Calculated properties

Crystal  Symmetry  Case  Method  Result
K<sub>6</sub>PAs  P-6m2, hexagonal  -  PET-OMat-S (machine-learned potential)  lowest Γ-point phonon frequency excluding acoustic modes (imaginary reported as negative) 50.60 cm^-1
Na5CoSO2  P4/mmm  -0.5% biaxial strain in the (001) plane  MACE-MPA-0 (machine-learned potential)  lowest Γ-point phonon frequency excluding acoustic modes (imaginary reported as negative) 76.87 cm^-1
Hg<sub>8</sub>SSe<sub>3</sub>Te<sub>4</sub>  C2/m, monoclinic  -  PET-MAD-S 1.6 (machine-learned potential)  lowest Γ-point phonon frequency excluding acoustic modes (imaginary reported as negative) -71.90 cm^-1
Sn<sub>2</sub>Ge<sub>7</sub>Si  R3m, rhombohedral  -  PBE  lowest Γ-point phonon frequency excluding acoustic modes (imaginary reported as negative) 35.66 cm^-1
CaNbAsO₆  P312, no. 149  -  MACE-MPA-0 (machine-learned potential)  lowest Γ-point phonon frequency excluding acoustic modes (imaginary reported as negative) 75.70 cm^-1
MgZn<sub>2</sub>O<sub>3</sub>  Imm2, orthorhombic  -1.2% [001] uniaxial strain  PBEsol  lowest Γ-point phonon frequency excluding acoustic modes (imaginary reported as negative) 120.9 cm^-1; mean clamped-ion dielectric constant 4.160; orientationally averaged refractive index in the long-wavelength limit 2.039
HfTeF2  P4/mmm  -  PET-MAD-S 1.6 (machine-learned potential)  lowest Γ-point phonon frequency excluding acoustic modes (imaginary reported as negative) 45.70 cm^-1
TiIrCoAl  Pmmm, orthorhombic  -  PET-OMat-S (machine-learned potential)  lowest Γ-point phonon frequency excluding acoustic modes (imaginary reported as negative) 138.0 cm^-1